With r2SCAN meta-GGA, we obtain for SrSn2Ge2 (P-3m1) a plasma frequency ω_p of 3.75 eV, a Fermi-surface rms average of v_F of 8.22 ×10⁵ m/s, a resistivity–mean free path product (ρλ) of 30.8 ×10⁻¹⁶ Ω m², an ω_p,min of 1.43 eV, a largest principal plasma frequency of 4.49 eV and a ρ × λ (best axis) of 22.3 ×10⁻¹⁶ Ω m². Calculations on HfTi₃P (Pnma) with r2SCAN meta-GGA yield a nearest-neighbour bond length d(Ti–P) of 2.53 Å and a nearest-neighbour bond length d(Hf–P) of 2.72 Å. With r2SCAN meta-GGA, we obtain for rutile-type ZrO₂ an energy above hull (E_hull) of 62 meV atom⁻¹, a cohesive energy E_c of 7.47 eV/atom and a ρ_calc of 5.30 g cm⁻³. As measured, ZrO2 (monoclinic, P21/c) has a density of 5.7 g/cm³ (given as specific gravity). As measured, ZrO2 (phase not stated) has a cohesive energy of 7.573 eV per atom (heats of formation). Calculations on La₂RhPd₃Al₄ (P4̄m2) with r2SCAN meta-GGA yield a real part of the dielectric function at 633 nm of -6.1 and an ε_2 at 633 nm of 15.